- TaVNi6 (Cmmm): AM05 density of states within about 0.2 eV of the Fermi energy 0.559 states/eV per atom
- TiCd<sub>2</sub> (P6/mmm, #191): optB86b-vdW+SOC density of states within about 0.2 eV of the Fermi energy 1.061 states/eV per atom, maximum atom-resolved spin moment 0.003 Bohr magnetons
- Ca<sub>3</sub>CoO<sub>6</sub> (C2/m, #12): r²SCAN+rVV10 density of states within about 0.2 eV of the Fermi energy 0.509 states/eV per atom, spin polarization near E<sub>F</sub> -99.98 %, maximum atom-resolved spin moment 1.702 Bohr magnetons
- FeIr<sub>2</sub>Rh (I-4m2, #119), at 4 gigapascals: WC density of states within about 0.2 eV of the Fermi energy 1.069 states/eV per atom, mean magnitude of the group velocity on the Fermi surface 3.530 10⁵ m/s, spin polarization near E<sub>F</sub> 5.24 %, maximum atom-resolved spin moment 2.574 Bohr magnetons
- VTaNbIr (F-43m, #216), at the lattice parameters of TiTaNbIr: r2SCAN meta-GGA density of states within about 0.2 eV of the Fermi energy 0.538 states/eV per atom
- ReFeB2 (Amm2), on the lattice of MnFeB2: SCAN density of states within about 0.2 eV of the Fermi energy 0.426 states/eV per atom, mean magnitude of the group velocity on the Fermi surface 4.389 10⁵ m/s, spin polarization near E<sub>F</sub> -41.33 %, maximum atom-resolved spin moment 1.848 Bohr magnetons
- epsilon-TiO: HSE06 hybrid DFT density of states within about 0.2 eV of the Fermi energy 0.062 states/eV per atom
- Mo<sub>2</sub>PtAu (Cmmm, #65), at the lattice parameters of Nb<sub>2</sub>PtAu: OFR2 density of states within about 0.2 eV of the Fermi energy 1.011 states/eV per atom, mean magnitude of the group velocity on the Fermi surface 3.433 10⁵ m/s